G0W0 with spin-orbit coupling gives Cs4Cd6S9 (P-1) a computed band gap of 3.38 eV.
DD-RSH-CAM with spin-orbit coupling predicts that RbAgHfSeS2 (P21/m) has a computed band gap of 1.70 eV.